Relaxed structures from a DFT study of an O vacancy near the interface of Al2O3 on cation-terminated In0.5Ga0.5As(001)

They can include metastable forms and reference structures, such as a clean host or a free molecule. Learned potentials proposed many of the starting structures, and made any amorphous part.

A reaction's end (Al58As48Ga28H4In28O97), relaxed in HSE06:
263
Lattice="11.849 0 0 0 11.7451 0 0.4268 0.5867 31.418" pbc="T T T"
In 6.526 5.63 0.045
In 0.496 0.106 0.084
Ga 9.097 3.129 0.093
O 7.874 10.585 0.127
Ga 2.67 3.31 0.243
In 11.43 6.603 0.285
In 6.15 0.054 0.462
Ga 8.974 9.27 0.843
Ga 2.927 9.174 0.861
As 4.395 4.739 1.524
As 7.65 1.812 1.661
As 10.263 4.708 1.663
As 1.685 1.679 1.836
As 1.548 7.479 1.831
As 7.533 7.47 1.757
As 10.554 10.779 1.879
As 4.441 10.636 2.016
In 0.051 3.226 3.128
In 5.933 3.271 3.082
Ga 9.029 0.372 3.223
Ga 3.11 6.092 3.187
Ga 8.893 6.08 3.246
In 6.008 8.968 3.294
In 0.086 9.125 3.317
Ga 3.017 0.357 3.398
As 1.687 4.651 4.63
As 7.638 10.553 4.623
As 4.468 1.813 4.718
As 10.315 1.849 4.715
As 7.519 4.642 4.69
As 4.339 7.601 4.732
As 10.302 7.588 4.669
As 1.682 10.562 4.789
In 6.038 0.26 6.125
In 0.094 6.145 6.107
Ga 8.961 9.089 6.129
In 11.891 0.325 6.163
Ga 3.039 3.234 6.154
Ga 8.921 3.244 6.18
In 5.977 6.147 6.169
Ga 3.025 9.094 6.223
As 1.663 1.778 7.622
As 7.579 1.75 7.632
As 4.382 4.691 7.638
As 10.319 4.716 7.602
As 1.635 7.618 7.634
As 7.575 7.649 7.607
As 4.417 10.58 7.623
As 10.306 10.566 7.607
Ga 3.031 0.3 9.076
Ga 8.95 0.286 9.082
In 5.982 3.223 9.099
In 11.904 3.248 9.08
Ga 3.01 6.156 9.081
Ga 8.955 6.184 9.065
In 5.982 9.103 9.095
In 11.884 9.099 9.088
As 10.315 1.77 10.535
As 7.582 4.727 10.537
As 4.38 7.61 10.535
As 1.633 10.585 10.528
As 7.57 10.578 10.548
As 4.385 1.762 10.564
As 1.634 4.724 10.557
As 10.31 7.619 10.568
In 6.018 0.329 12.032
In 11.912 0.324 12.017
Ga 3 3.246 11.994
Ga 8.959 3.26 11.989
In 5.978 6.171 12.032
Ga 2.982 9.074 11.952
Ga 8.911 9.084 11.996
In 11.913 6.176 12.072
As 4.361 10.54 13.362
As 10.256 10.594 13.408
As 1.624 1.834 13.485
As 7.591 1.855 13.483
As 4.372 4.687 13.477
As 10.327 4.674 13.517
As 7.557 7.639 13.508
As 1.636 7.692 13.526
Ga 3.04 0.289 14.778
Ga 8.949 0.331 14.885
Ga 3.009 6.152 14.925
In 11.758 9.128 14.928
In 5.936 9.169 14.903
In 5.943 3.247 14.998
Ga 8.962 6.16 14.957
In 11.899 3.251 15.078
As 1.574 10.706 16.241
As 4.487 1.517 16.333
As 7.426 10.789 16.314
As 4.472 7.559 16.379
As 10.347 7.561 16.436
As 10.359 1.616 16.489
As 7.651 4.584 16.479
As 1.734 4.719 16.492
Ga 2.821 8.982 17.415
Ga 8.739 9.098 17.441
Ga 3.066 2.935 17.661
In 6.403 6.429 17.791
In 0.41 0.544 18.028
Ga 8.854 2.843 17.993
In 0.299 6.133 18.166
O 1.465 7.936 18.218
In 6.083 0.414 18.264
O 7.359 8.157 18.351
O 1.619 2.165 18.631
O 7.862 1.483 18.916
O 4.35 3.318 18.978
H 9.599 3.726 19.029
O 2.833 9.957 19.109
O 8.814 10.063 19.136
H 10.772 6.209 19.211
O 3.51 6.041 19.543
O 4.362 0.676 19.597
Al 1.387 8.959 19.627
Al 7.239 9.264 19.735
O 5.755 10.226 19.683
Al 4.662 4.813 19.817
O 6.166 5.787 19.798
O 11.735 11.591 19.937
O 0.909 4.705 19.952
O 11.52 9.095 20.009
Al 1.237 3.007 20.14
Al 10.225 10.556 20.145
Al 4.076 10.759 20.14
Al 4.434 2.211 20.599
Al 8.083 1.446 20.735
O 11.54 2.451 20.808
O 6.335 2.167 20.905
Al 3.208 6.811 21.018
O 2.252 8.256 20.998
O 9.662 0.463 21.078
O 2.69 2.892 21.154
H 12.018 7.025 21.2
O 7.263 8.193 21.188
O 4.844 3.999 21.401
Al 0.597 5.509 21.434
Al 6.284 6.681 21.358
O 8.639 3.064 21.488
O 9.628 9.605 21.534
Al 11.499 0.782 21.593
Al 11.038 8.416 21.598
O 3.227 10.591 21.792
Al 10.366 3.253 21.929
Al 6.782 3.657 21.912
O 7.437 11.898 21.91
O 4.655 6.949 22.004
O 2.293 5.686 22.104
O 4.389 1.127 22.179
O 10.993 4.898 22.248
O 1.305 0.891 22.389
O 7.009 5.412 22.367
Al 3.175 4.053 22.477
O 9.896 7.39 22.515
Al 8.481 8.558 22.537
Al 2.227 9.239 22.502
Al 6.073 1.05 22.605
O 0.42 9.084 22.675
Al 9.066 11.437 22.789
Al 2.933 12.085 22.838
O 10.944 11.435 23.03
O 11.077 2.334 23.265
O 6.608 2.657 23.352
Al 10.318 6.01 23.515
O 1.64 3.753 23.597
O 4.241 4.731 23.724
O 2.964 8.109 23.66
O 8.568 9.953 23.711
Al 1.082 2.055 23.776
Al 3.841 6.532 23.797
O 8.924 1.124 23.937
O 7.614 7.673 23.863
Al 11.923 10.314 23.918
Al 7.326 5.961 24.056
O 1.917 10.375 24.114
O 2.854 1.326 24.344
O 8.996 5.169 24.27
O 11.803 6.352 24.438
O 6.256 12.171 24.374
Al 7.423 1.735 24.584
Al 1.23 5.094 24.745
O 5.297 6.777 24.772
Al 10.364 1.673 24.906
Al 8.204 8.932 25.13
Al 2.481 8.984 25.119
O 12.142 1.408 25.221
Al 5.086 4.697 25.283
O 6.848 4.782 25.274
O 2.678 5.916 25.259
O 11.08 9.584 25.274
O 6.387 9.534 25.425
O 9.525 7.572 25.554
Al 8.579 4.127 25.735
Al 11.454 7.785 25.711
O 10.287 3.349 25.796
Al 3.736 1.495 25.883
Al 5.438 8.139 25.914
Al 6.124 11.225 25.868
O 7.892 2.497 26.043
O 4.657 3.06 25.992
O 1.301 8.316 26.207
O 9.793 0.499 26.296
O 1.07 4.298 26.322
O 3.782 8.751 26.252
O 4.624 11.839 26.532
O 8.631 9.694 26.714
Al 10.319 10.511 26.727
Al 0.782 1.052 26.845
O 4.56 5.378 26.945
Al 2.655 5.105 27.032
O 2.433 1.501 27.119
Al 11.454 3.664 27.107
O 11.185 6.58 27.055
Al 9.42 6.656 27.059
O 6.607 7.464 27.106
O 12.142 11.183 27.086
O 6.987 12.051 27.224
O 8.767 5.047 27.266
Al 8.498 1.286 27.381
Al 2.645 8.094 27.618
Al 4.882 3.678 27.757
O 11.589 2.066 27.878
O 1.953 6.456 27.987
Al 7.665 8.832 28.052
O 3.129 3.815 28.224
Al 5.628 6.34 28.16
O 10.862 9.46 28.228
O 4.197 7.562 28.443
Al 5.45 12.135 28.358
O 4.94 2.109 28.489
O 8.78 2.679 28.529
O 6.291 4.626 28.494
Al 12.144 6.209 28.457
O 8.904 7.466 28.471
O 6.104 9.7 28.467
Al 0.407 10.413 28.632
Al 8.03 4.234 28.733
O 11.778 4.499 28.692
O 2 9.527 28.696
Al 3.108 1.962 28.76
O 9.268 12.068 28.843
O 3.745 11.906 29.132
Al 10.625 1.379 29.244
Al 10.026 8.476 29.467
Al 5.229 8.568 29.452
O 8.481 9.509 29.521
O 11.475 7.19 29.688
O 11.793 11.76 29.739
O 6.213 7.115 29.774
Al 3.066 10.481 29.763
Al 8.088 11.162 29.783
O 6.538 12.038 29.839
O 1.741 2.126 29.917
Al 0.657 3.529 30.024
O 8.33 4.755 30.451
O 10.903 2.675 30.561
O 4.21 9.39 30.595
H 4.144 3.244 30.697
O 1.501 4.642 31.071
O 10.461 8.789 31.194
O 2.173 10.791 31.242

A reaction's end (Al58As48Ga28H2In28O97), relaxed in HSE06:
261
Lattice="11.849 0 0 0 11.7451 0 0.4268 0.5867 31.418" pbc="T T T"
In 6.511 5.638 0.028
In 0.497 0.107 0.075
Ga 9.084 3.129 0.075
O 7.87 10.59 0.122
Ga 2.665 3.304 0.234
In 11.417 6.612 0.274
In 6.144 0.057 0.458
Ga 2.926 9.17 0.849
Ga 8.967 9.274 0.838
As 4.399 4.729 1.524
As 7.656 1.808 1.659
As 10.265 4.703 1.652
As 1.694 1.671 1.835
As 1.55 7.472 1.823
As 7.538 7.462 1.755
As 10.56 10.771 1.876
As 4.445 10.623 2.014
In 0.06 3.223 3.12
In 5.945 3.266 3.083
Ga 9.039 0.366 3.22
Ga 3.117 6.085 3.182
Ga 8.903 6.071 3.242
In 6.018 8.962 3.293
In 0.097 9.117 3.315
Ga 3.029 0.347 3.398
As 1.703 4.637 4.631
As 7.655 10.54 4.627
As 4.487 1.799 4.722
As 10.334 1.837 4.714
As 7.538 4.629 4.696
As 4.356 7.587 4.733
As 10.322 7.571 4.675
As 1.7 10.547 4.794
In 6.061 0.247 6.133
In 0.119 6.128 6.115
Ga 8.982 9.074 6.132
In 11.911 0.313 6.164
Ga 3.059 3.22 6.157
Ga 8.945 3.227 6.184
In 5.998 6.137 6.171
Ga 3.049 9.08 6.227
As 7.612 1.727 7.645
As 1.69 1.758 7.63
As 4.41 4.674 7.644
As 10.354 4.687 7.615
As 1.67 7.598 7.645
As 7.603 7.628 7.618
As 10.335 10.546 7.614
As 4.449 10.557 7.636
Ga 3.061 0.28 9.081
Ga 8.984 0.259 9.099
In 6.016 3.208 9.102
In 11.932 3.213 9.103
Ga 3.051 6.139 9.096
Ga 8.993 6.162 9.067
In 6.017 9.082 9.115
In 11.918 9.079 9.091
As 7.632 4.698 10.543
As 1.671 10.557 10.537
As 4.422 1.741 10.566
As 10.357 1.721 10.574
As 1.666 4.707 10.566
As 4.433 7.579 10.569
As 10.351 7.595 10.576
As 7.619 10.543 10.578
In 6.056 0.309 12.034
Ga 3.041 3.232 11.988
Ga 8.996 3.23 12.006
Ga 8.971 9.048 12.029
Ga 3.02 9.053 11.964
In 11.949 0.256 12.062
In 6.067 6.151 12.059
In 11.948 6.156 12.086
As 4.409 10.512 13.366
As 1.668 1.813 13.476
As 7.637 1.815 13.499
As 10.369 4.648 13.537
As 4.442 4.657 13.465
As 1.673 7.667 13.547
As 10.329 10.499 13.495
As 7.658 7.595 13.573
Ga 3.079 12.017 14.761
Ga 9.002 0.293 14.9
Ga 3.093 6.144 14.892
In 6.01 9.155 14.898
In 5.974 3.2 15.007
In 11.933 3.207 15.076
Ga 9.029 6.074 15.056
In 11.822 9.025 15.067
As 1.6 10.737 16.246
As 4.521 1.468 16.339
As 7.485 10.76 16.329
As 1.833 4.671 16.408
As 4.516 7.577 16.368
As 10.378 1.606 16.502
As 7.644 4.557 16.519
As 10.413 7.435 16.66
Ga 2.918 9.07 17.402
Ga 8.782 9.089 17.512
Ga 3.094 2.9 17.647
In 6.416 6.447 17.797
Ga 8.87 2.837 18.008
In 0.416 0.55 18.06
In 0.601 6.147 18.166
O 1.554 8.006 18.16
In 6.104 0.403 18.292
O 7.378 8.164 18.384
O 1.593 2.218 18.597
O 7.867 1.494 18.924
O 4.36 3.34 18.946
H 9.635 3.737 19.016
O 2.86 10.017 19.094
O 8.803 10.11 19.146
O 3.396 6.019 19.513
O 4.353 0.715 19.594
Al 1.404 9.001 19.59
O 5.767 10.275 19.676
O 0.669 4.765 19.796
Al 4.606 4.841 19.799
O 6.09 5.841 19.785
Al 7.243 9.292 19.759
O 11.535 9.161 19.893
O 11.722 11.647 19.964
Al 1.156 3.082 20.086
Al 10.245 10.556 20.162
Al 4.077 10.804 20.153
Al 4.405 2.26 20.585
Al 8.064 1.466 20.748
O 11.498 2.484 20.779
O 6.312 2.193 20.895
Al 3.126 6.808 20.999
O 2.277 8.313 20.955
O 9.629 0.464 21.097
O 2.62 2.986 21.076
Al 0.393 5.786 21.231
O 7.227 8.214 21.196
O 4.805 4.02 21.373
Al 6.233 6.714 21.36
Al 11.075 8.266 21.444
O 8.615 3.087 21.48
O 9.658 9.511 21.464
Al 11.469 0.83 21.614
O 3.227 10.621 21.797
Al 10.348 3.29 21.913
Al 6.746 3.684 21.898
O 7.397 11.93 21.919
O 2.147 5.693 22.003
O 4.587 6.943 21.974
O 4.341 1.194 22.164
O 10.976 4.919 22.207
O 6.973 5.437 22.347
O 1.29 0.93 22.377
Al 3.065 4.115 22.439
O 9.884 7.37 22.521
Al 8.512 8.553 22.513
Al 2.195 9.258 22.477
Al 6.029 1.093 22.596
O 0.389 9.065 22.575
Al 9.031 11.484 22.803
Al 2.908 12.11 22.825
O 10.911 11.446 23.029
O 11.052 2.329 23.232
O 6.571 2.692 23.344
Al 10.314 5.995 23.496
O 1.634 3.75 23.617
O 2.924 8.118 23.636
O 4.18 4.768 23.683
O 8.566 9.966 23.674
Al 1.068 2.066 23.777
Al 3.817 6.565 23.79
O 7.601 7.69 23.844
Al 11.856 10.251 23.844
O 8.888 1.16 23.942
Al 7.326 5.978 24.035
O 1.844 10.355 24.077
O 8.979 5.168 24.254
O 6.214 0.461 24.368
O 2.83 1.298 24.353
O 11.769 6.351 24.454
Al 7.381 1.77 24.58
Al 1.207 5.108 24.726
O 5.271 6.805 24.752
Al 10.342 1.691 24.899
Al 8.188 8.945 25.103
Al 2.432 8.988 25.098
O 12.117 1.458 25.224
Al 5.049 4.71 25.242
O 6.816 4.8 25.244
O 2.651 5.94 25.249
O 11.049 9.568 25.246
O 6.369 9.555 25.405
O 9.487 7.579 25.56
Al 8.551 4.144 25.725
Al 11.418 7.775 25.703
O 10.26 3.363 25.793
Al 3.72 1.495 25.878
Al 5.413 8.163 25.896
Al 6.109 11.242 25.857
O 7.859 2.519 26.042
O 4.63 3.07 25.963
O 1.268 8.32 26.205
O 3.749 8.77 26.224
O 9.775 0.513 26.283
O 1.051 4.316 26.312
O 4.611 11.845 26.535
O 8.612 9.714 26.691
Al 10.304 10.518 26.697
Al 0.765 1.061 26.831
O 4.538 5.386 26.917
Al 2.632 5.117 27.016
O 2.417 1.502 27.116
Al 11.441 3.673 27.095
O 11.15 6.582 27.058
Al 9.387 6.665 27.059
O 6.581 7.486 27.091
O 12.12 11.191 27.061
O 6.976 12.062 27.216
O 8.727 5.061 27.258
Al 8.482 1.304 27.373
Al 2.622 8.104 27.595
Al 4.861 3.689 27.729
O 11.577 2.075 27.873
O 1.934 6.466 27.98
Al 7.649 8.854 28.032
Al 5.604 6.352 28.136
O 3.111 3.824 28.209
O 10.845 9.466 28.208
Al 12.125 6.215 28.446
O 4.179 7.578 28.416
Al 5.439 12.143 28.35
O 4.926 2.12 28.465
O 8.741 2.693 28.523
O 6.261 4.641 28.482
O 8.876 7.48 28.47
O 6.085 9.717 28.455
Al 0.394 10.416 28.605
Al 3.097 1.97 28.749
Al 7.997 4.244 28.723
O 11.766 4.504 28.688
O 1.987 9.539 28.681
O 9.263 12.087 28.839
O 3.737 11.918 29.135
Al 10.632 1.374 29.239
Al 5.212 8.576 29.43
Al 10.008 8.489 29.452
O 8.468 9.53 29.502
O 11.46 7.198 29.68
O 11.795 11.758 29.727
O 6.186 7.121 29.762
Al 3.052 10.49 29.753
Al 8.083 11.181 29.775
O 6.531 12.053 29.835
O 1.733 2.131 29.914
Al 0.649 3.535 30.015
O 8.31 4.76 30.444
O 10.896 2.675 30.553
O 4.197 9.393 30.581
H 4.142 3.247 30.687
O 1.494 4.637 31.073
O 10.447 8.797 31.182
O 2.17 10.791 31.241
